MACE-MPA-0 (machine-learned potential) run on Cd8S5SeTe2 (Pmm2), Cu substituting for Cd (site 1 of 6), 1 in 16 finished: ΔE_sub = 0.85 eV
PBEsol run on TiTaNiAu (P4mm), Co substituting for Ni, 1 in 8 finished: ΔE_sub = 0.24 eV
SevenNet-l3i5 (machine-learned potential) run on PbCd3S4 (#8), N-for-S substitution (next to 3 Cd), 1 of 16 replaced finished: ΔE_sub = 2.57 eV
r2SCAN run on MgZn7S7Te (#1), In-for-Zn substitution (site 3 of 7), 1 of 14 replaced finished: ΔE_sub = 1.96 eV
PBEsol run on tetragonal perovskite strontium hafnate, Sb-for-Hf substitution, 1 of 6 replaced finished: ΔE_sub = 7.44 eV
PBEsol run on BaAlGe (P63/mmc), Rb substituting for Ba (site 1 of 2), 1 in 16 finished: ΔE_sub = 1.51 eV
r2SCAN run on Zr5Ge3 (#193), Mn-for-Zr substitution (8-fold site), 1 of 20 replaced finished: ΔE_sub = 1.27 eV
r2SCAN run on Y8C3NS4 (R-3m), Te substituting for S (site 2 of 2), 1 in 8 finished: ΔE_sub = 2.60 eV